First-principles data

compound	system	functional	remark	result
α-cristobalite SiO₂(101) surface with 4.9 single silanol groups per nm²	C atom (bonded to 2 H, N and C; one of 6 alike) of intact adsorbed Al(NEt2)3, coverage 0.61 per nm²	HSE06 ΔSCF on r2SCAN+rVV10 geometries	its lab check passed, but had no case like this; at best metastable, as a reacted form is lower	C 1s binding energy (referenced to the vacuum level of the adsorbate-free surface, calibrated to one measured line) 290.79 eV
pristine molybdenum (110) substrate	C atom (bonded to H, 2 C and Ru, and to Mo of the surface) of intact adsorbed (2,4-dimethylpentadienyl)(ethylcyclopentadienyl)ruthenium, coverage 0.89 per nm²	r2SCAN ΔSCF on r2SCAN+rVV10 geometries	its lab check passed, but had no case like this; partly dissociated, with a bond stretched by over 18%	C 1s core-level binding energy (CLBE, Fermi-level reference, aligned to one measured peak) 284.80 eV
pristine aluminum (111) substrate	C atom (bonded to 3 H and N; one of 4 alike) of intact adsorbed SiMe2(NMe2)2, coverage 0.91 per nm²	RPBE ΔSCF on r2SCAN+rVV10 geometries	its lab check passed, but had no case like this; the hole is probably overscreened in this small cell	C 1s core-level binding energy (CLBE, Fermi-level reference, aligned to one measured peak) 286.35 eV
β-Si₃N₄(0001) slab terminated by 6.0 NH₂ and 6.0 NH per square nanometer of surface	C atom (in a molecule with no bond to the surface; bonded to 2 O and C) of intact adsorbed tBuCOOH, coverage 0.67 per nm²	r2SCAN ΔSCF on r2SCAN+rVV10 geometries	its lab check passed, but had no case like this; less sure, as electrons probably drifted into a level that the hole pulls down	C 1s binding energy (referenced to the vacuum level of the adsorbate-free surface, calibrated to one measured line) 292.47 eV
hydroxylated monoclinic ZrO₂ (1̄11) facet with 4.5 μ-OH groups per nm²	C atom (bonded to 3 H and C) of intact adsorbed BuSH, coverage 0.75 per nm²	r2SCAN ΔSCF on r2SCAN+rVV10 geometries	its lab check passed, but had no case like this; at best metastable, as a reacted form is lower; a bond of the surface opens	C 1s binding energy (referenced to the vacuum level of the adsorbate-free surface, calibrated to one measured line) 289.52 eV
hydroxyl-terminated α-Al₂O₃(0001) at a bridging OH coverage of 15.3 nm⁻²	C atom (bonded to 3 H and N; one of 6 alike) of intact adsorbed Al(NMe2)3, coverage 0.73 per nm²	r2SCAN ΔSCF on r2SCAN+rVV10 geometries	its lab check passed, but had no case like this	C 1s binding energy (referenced to the vacuum level of the adsorbate-free surface, calibrated to one measured line) 289.24 eV
distorted, bare (100) slab of cubic TaN	C atom (bonded to H and 2 C; C-C 1.37 to 1.46 Å) of intact adsorbed Pt(MeCp)Me3, coverage 0.65 per nm²	RPBE ΔSCF on r2SCAN+rVV10 geometries	its lab check passed, but had no case like this; the thin slab distorts; the surface is metastable, as it has a lower form; partly dissociated, with a bond stretched by over 18%; the slab is probably too thin, so it may be 0.4 eV off	C 1s core-level binding energy (CLBE, Fermi-level reference, aligned to one measured peak) 284.27 eV
bare anatase TiO2(101)	C atom (bonded to H and 3 F) of intact adsorbed CHF3, coverage 0.86 per nm²	HSE06 ΔSCF on r2SCAN+rVV10 geometries	its lab check passed, but had no case like this	C 1s binding energy (referenced to the vacuum level of the adsorbate-free surface, calibrated to one measured line) 298.03 eV
(2×1)-reconstructed bare diamond(100) surface with unbuckled dimers	surface C atom (bonded to 3 C, and to Al of the adsorbate; 0.1 Å above the adsorbate-free surface's top heavy atom) beside reacted AlMe2Cl (split into CH2AlCl (on C), CH3 (on C) and H (on C)), coverage 0.99 per nm²	HSE06 ΔSCF on r2SCAN+rVV10 geometries	its lab check passed, but had no case like this; other products may be lower	C 1s binding energy (referenced to the vacuum level of the adsorbate-free surface, calibrated to one measured line) 289.61 eV; ΔE_B(C 1s) relative to the substrate line -1.39 eV
(111) surface of platinum with 25% of its fcc hollows occupied by oxygen in a 2×2 superstructure	C atom (in C9H9O3Ru; bonded to 3 H and C) of the adsorbed product of the step Ru(dmbd)(CO)3 → C9H9O3Ru* + H* (Ru(dmbd)(CO)3 dissociates at a C-H bond of one of the diene's methyls; dmbd = 2,3-dimethylbutadiene), coverage 0.94 per nm²	PBEsol ΔSCF on r2SCAN+rVV10 geometries	its lab check passed, but had no case like this; the program warned about the relaxation's electronic state; the product may have lower forms	C 1s core-level binding energy (CLBE, Fermi-level reference, aligned to one measured peak) 284.20 eV
HfO₂(1̄11) (monoclinic, clean surface)	C atom (bonded to 2 C and 2 Co) of intact adsorbed dicobalt hexacarbonyl tert-butylacetylene, coverage 0.76 per nm²	PBEsol ΔSCF on r2SCAN+rVV10 geometries	its lab check passed, but had no case like this; at best metastable, as a reacted form is lower; less sure, as electrons probably drifted into a level that the hole pulls down	C 1s binding energy (referenced to the vacuum level of the adsorbate-free surface, calibrated to one measured line) 289.34 eV
AlN(10-10), with one NH2 on each top Al and one H on each top N	C atom (in C9H17N2Zr; bonded to 3 H and N; one of 4 alike) of the adsorbed product of the step N-H* + ZrCp(NMe2)3 → N-Zr(C5H5)(NMe2)2* + HNMe2, coverage 1.08 per nm²	HSE06 ΔSCF on r2SCAN+rVV10 geometries	its lab check passed, but had no case like this; the product may have lower forms	C 1s binding energy (referenced to the vacuum level of the adsorbate-free surface, calibrated to one measured line) 289.44 eV
pristine tantalum (110) substrate	C atom (bonded to H, 2 C and O) of intact adsorbed iPrOH, coverage 0.81 per nm²	RPBE ΔSCF on r2SCAN+rVV10 geometries	at best metastable, as a reacted form is lower	C 1s core-level binding energy (CLBE, Fermi-level reference, aligned to one measured peak) 286.58 eV
pristine ruthenium (0001) substrate	C atom (bonded to 3 H and C; one of 8 alike) of intact adsorbed Ti(OiPr)4, coverage 0.63 per nm²	r2SCAN ΔSCF on r2SCAN+rVV10 geometries	its lab check passed, but had no case like this	C 1s core-level binding energy (CLBE, Fermi-level reference, aligned to one measured peak) 284.95 eV
Cl-terminated Si₀.₅Ge₀.₅(100)-(2×1) (one Cl per dimer atom)	C atom (in C2H4; bonded to 2 H and C, and to Si of the surface) of reacted C2H4 (inserted into a surface Ge-Si bond), coverage 0.82 per nm²	r2SCAN ΔSCF on r2SCAN+rVV10 geometries	one random arrangement of the alloy; other products may be lower	C 1s binding energy (referenced to the vacuum level of the adsorbate-free surface, calibrated to one measured line) 289.66 eV
pristine iridium (111) substrate	C atom (in C3NiO3; bonded to O and Ni) of the adsorbed product of the step Ni(CO)4 → Ni(CO)3* + CO*, coverage 0.98 per nm²	RPBE ΔSCF on r2SCAN+rVV10 geometries	its lab check passed, but had no case like this; the product may have lower forms	C 1s core-level binding energy (CLBE, Fermi-level reference, aligned to one measured peak) 285.66 eV